Simulation summary

Within PBEsol, O substituting for N (site 2 of 4) in TaMoN2 (P3m1) (1 in 16) is found to have a density of states within about 0.4 eV of the Fermi energy of 0.335 states/eV per atom. YB6 (Pm-3m) was studied in LAK, where its density of states within about 0.4 eV of the Fermi energy equals 0.116 states/eV per atom. tetragonal BaPtSi3 (I4mm) was studied in PBE, where its density of states within about 0.4 eV of the Fermi energy equals 0.314 states/eV per atom. Within LDA, silicon-site zinc in orthorhombic Mo5B2Si (Fmmm) (1 in every 4 substituted) is found to have a density of states within about 0.4 eV of the Fermi energy of 0.585 states/eV per atom. Within PBE, H substituting for N (site 1 of 3) in Ta2W3C2N3 (P3m1) (16.7% H) is found to have a density of states within about 0.4 eV of the Fermi energy of 0.207 states/eV per atom. Within r2SCAN, scandium-site zirconium in C14 ScOs2 (25% Zr doping) is found to have a density of states within about 0.4 eV of the Fermi energy of 0.861 states/eV per atom. tetragonal TaWO4 (P-421m) was studied in WC, where its density of states within about 0.4 eV of the Fermi energy equals 0.378 states/eV per atom. hexagonal MoCrC2 (P63/mmc) was studied in r2SCAN, where its density of states within about 0.4 eV of the Fermi energy equals 0.360 states/eV per atom. Within PBEsol, pyrite-type iron ditelluride is found to have a density of states within about 0.4 eV of the Fermi energy of 0.363 states/eV per atom. Within r2SCAN, a neutral O interstitial in HfZrMo2Si2 (Pmc21) (24-atom cell) is found to have a density of states within about 0.4 eV of the Fermi energy of 0.417 states/eV per atom. Cd substituting for Tl in TlIn (R-3m) (25% Cd) was studied in WC, where its density of states within about 0.4 eV of the Fermi energy equals 0.470 states/eV per atom. orthorhombic Sc3Ta3Ga2N2 (Amm2) was studied in rSCAN, where its density of states within about 0.4 eV of the Fermi energy equals 0.446 states/eV per atom. Within PBEsol, Si substituting for Ge in SrPd2Ge2 (I4/mmm) (1 in 10) is found to have a density of states within about 0.4 eV of the Fermi energy of 0.544 states/eV per atom. tetragonal LiTi2O4 (I41/amd) was studied in PBEsol, where its density of states within about 0.4 eV of the Fermi energy equals 0.337 states/eV per atom. Cr3Ga (Pm-3n) was studied in r2SCAN, where its density of states within about 0.4 eV of the Fermi energy equals 0.635 states/eV per atom. A neutral missing selenium atom (next to 3 W) in trigonal WSnS2Se2 (P3m1) (cell size N_atoms = 24) was studied in revPBE, where its density of states within about 0.4 eV of the Fermi energy equals 0.373 states/eV per atom. Within PBEsol, Hf8C5 (R-3m) is found to have a density of states within about 0.4 eV of the Fermi energy of 0.406 states/eV per atom. Neutral platinum on the palladium site in monoclinic PtPdGe2 (P21) (cell size N_atoms = 32) was studied in PBEsol, where its density of states within about 0.4 eV of the Fermi energy equals 0.326 states/eV per atom. Within WC, bcc lithium is found to have a density of states within about 0.4 eV of the Fermi energy of 0.487 states/eV per atom. Tin-site arsenic (next to 4 Sn) in orthorhombic Sn2Si (Imma) (1 in every 20 substituted) was studied in PBE (remark: doubtful: it relaxed to a cell whose proportions differ from the given one's by over 8%), where its density of states within about 0.4 eV of the Fermi energy equals 0.166 states/eV per atom. Within PBE, N substituting for C (site 5 of 5) in W2Si3C5 (P3m1) (20% N) is found to have a density of states within about 0.4 eV of the Fermi energy of 0.413 states/eV per atom. Within LAK, delta3-molybdenum mononitride is found to have a density of states within about 0.4 eV of the Fermi energy of 0.351 states/eV per atom. Within WC, an isolated sheet of WTiTeSe3 is found to have a density of states within about 0.4 eV of the Fermi energy of 0.588 states/eV per atom and a ΔE_mix vs. isostructural 2D WTiTe4 and 2D WTiSe4 of -4.709 meV atom⁻¹. Within LDA, Ta2Nb3VN6 (P3) is found to have a density of states within about 0.4 eV of the Fermi energy of 0.209 states/eV per atom and an enthalpy of mixing ΔH_mix from the P-6 end members Ta5VN6 and Nb5VN6 of 4.368 meV atom⁻¹.